Within hybrid DFT (HSE06), F_O in amorphous Ga-Zn oxide (Ga:Zn = 5:1) (remark: a learned potential made the glass; not checked against measurements; the sites that gave a value needn't be typical) is found to have a standard deviation over sites of the reaction energy of filling the O vacancy (from ½F2, charge 0 when empty and +1 when filled, Fermi level at the conduction band minimum) of 0.57 eV and a standard deviation over sites of the reaction energy of filling the O vacancy (from ½F2, charge +2 when empty and +1 when filled, Fermi level at the conduction band minimum) of 0.43 eV.